First-principles data

When Ga substituting for Zn (GaZn) in ZnAg3Y4 in P4/mmm (1/4 substitution) is calculated with PBEsol, the substitution energy E_sub is -0.60 eV.
We ran r2SCAN on Pb substituting for Al (PbAl) (site 2 of 3) in ordered Ga0.25Al0.75As in P3m1 (1/12 substitution) and found that its substitution energy E_sub is 2.28 eV.
We ran r2SCAN on As substituting for Te (AsTe) (site 2 of 3) in Zn3SeTe2 in Pmm2 (1/8 substitution) and found that its substitution energy E_sub is 1.34 eV.
We ran PBEsol on V substituting for Nb in K2TaNbO6 in I4mm (1 in 4) and found that its substitution energy E_sub is 1.96 eV.
When As substituting for S (AsS) (site 2 of 8) in SnTi2ZrS8 in P3m1 (1/24 substitution) is calculated with HSE06+D3(BJ) (remark: doubtful: it includes the strain energy of another functional's geometry), the substitution energy E_sub is 3.20 eV.
When Si substituting for Ge (SiGe) in Ag2GeSSe2 in Cmc2_1 (1/6 substitution) is calculated with PET-MAD-S 1.6 (machine-learned potential), the substitution energy E_sub is -0.71 eV.
We ran r2SCAN+SOC on W substituting for Hf (WHf) (14-fold site) in Al2Cu3NiHf2 in P3m1 (1/8 substitution) (remark: doubtful: it includes the strain energy of another functional's geometry) and found that its substitution energy E_sub is 2.39 eV.
When a substitutional Sn dopant (SnNi) in Ni (1/27 substitution) is calculated with TM (remark: doubtful: it includes the strain energy of another functional's geometry), the substitution energy E_sub is -0.35 eV.
When Br substituting for Cl (BrCl) in cubic perovskite MnTlCl3 (1/18 substitution) is calculated with HSE06, the substitution energy E_sub is 0.43 eV.
We ran HSE06 on W substituting for Sc (WSc) in InSc2YN in P2/m (1/12 substitution) (remark: doubtful: it includes the strain energy of another functional's geometry) and found that its substitution energy E_sub is 2.96 eV.
When Co substituting for Rh (CoRh) in NiRh3La2 in R-3m (1/12 substitution) is calculated with optB88-vdW (remark: doubtful: it includes the strain energy of another functional's geometry), the substitution energy E_sub is 1.06 eV.
We ran LDA on Pb substituting for Ga in Zr4GaGe7 in C2 (1 in 4) (remark: doubtful: it includes the strain energy of another functional's geometry) and found that its substitution energy E_sub is 1.10 eV.
We ran r2SCAN on Ge substituting for P (GeP) (site 5 of 5) in Ga2InB2P5 in R3m (1/15 substitution) and found that its substitution energy E_sub is 1.55 eV.
When Au substituting for Ni (AuNi) (site 2 of 2) in Ni3GeS2Se2 in C2 (1/12 substitution) is calculated with SevenNet-0 (machine-learned potential), the substitution energy E_sub is 0.66 eV.
When As substituting for Se (site 3 of 3) in a sheet of In4Se3S (1 in 12) is calculated with r2SCAN+D3(BJ), the substitution energy E_sub is 1.96 eV.
When Ca substituting for Mg (CaMg) in MgNaSb in P4/nmm (1/16 substitution) is calculated with PET-MAD-S 1.6 (machine-learned potential), the substitution energy E_sub is -0.40 eV.
When Sr substituting for Mg in wurtzite MgTe in P63mc (1 in 24) is calculated with r2SCAN+D3(BJ), the substitution energy E_sub is -1.02 eV.
When Fe substituting for Ni (FeNi) (next to 1 La, 4 Ni, 3 Sn and 3 Y) in Sn2Ni4YLa in P-6m2 (1/16 substitution) is calculated with PBEsol, the substitution energy E_sub is 1.10 eV.
When N substituting for O in Ca4AsBiO in I4mm (1 in 5) is calculated with SevenNet-0 (machine-learned potential), the substitution energy E_sub is 3.97 eV.
When O substituting for C (OC) in Nb4TiC4 in I4/m (1/16 substitution) is calculated with r2SCAN+D3(BJ)-ATM, the substitution energy E_sub is -2.13 eV.
When Cr substituting for Nb (CrNb) in A15 IrNb3 (1/24 substitution) is calculated with mBEEF (remark: doubtful: it includes the strain energy of another functional's geometry), the substitution energy E_sub is 0.91 eV.
We ran HSE06 on B substituting for O (BO) in GaLa3O in Pm-3m (1/8 substitution) (remark: doubtful: it includes the strain energy of another functional's geometry) and found that its substitution energy E_sub is 6.61 eV.
When Nb substituting for Ta (NbTa) in fergusonite TaGdO4 in C2/c (1/4 substitution) is calculated with HSE06, the substitution energy E_sub is 0.55 eV.
When I substituting for Te (ITe) (site 1 of 6) in ordered Sn0.375Ge0.625Se0.25Te0.75 in Cm (1/18 substitution) is calculated with HSE06 (remark: doubtful: it includes the strain energy of another functional's geometry), the substitution energy E_sub is 0.61 eV.
We ran r2SCAN+SOC on Sn substituting for In (SnIn) in InAu2Ni2 in C2/c (1/6 substitution) (remark: doubtful: it includes the strain energy of another functional's geometry) and found that its substitution energy E_sub is 0.13 eV.
When Li substituting for Ag (LiAg) in AgPd6Sb in P4/mmm (1/4 substitution) is calculated with r2SCAN+SOC (remark: doubtful: it includes the strain energy of another functional's geometry), the substitution energy E_sub is -0.78 eV.
When Pb substituting for Ga (PbGa) (next to 3 As and 1 P) in ordered GaP0.125As0.875 in I-42m (1/16 substitution) is calculated with r2SCAN (remark: doubtful), the substitution energy E_sub is 2.00 eV.
When Si substituting for Al (SiAl) (site 1 of 2) in Al3Ga4Sb7 in P1 (1/6 substitution) is calculated with PET-OMat-S (machine-learned potential), the substitution energy E_sub is 1.02 eV.
We ran r2SCAN on Rh substituting for Ca (RhCa) in SnCa2O4 in Pbam (1/8 substitution) (remark: doubtful: it includes the strain energy of another functional's geometry) and found that its substitution energy E_sub is 7.01 eV.
We ran r2SCAN+SOC on P substituting for N (PN) in TiZrN in Pmmn (1/8 substitution) and found that its substitution energy E_sub is 2.65 eV.
We ran r2SCAN on P substituting for O (PO) (site 2 of 3) in SnHf2Pb3O9 in P3m1 (1/18 substitution) (remark: doubtful) and found that its substitution energy E_sub is 5.88 eV.
We ran r2SCAN on Al substituting for Sn (AlSn) in SnMg7 in I4/mmm (1/9 substitution) and found that its substitution energy E_sub is 0.55 eV.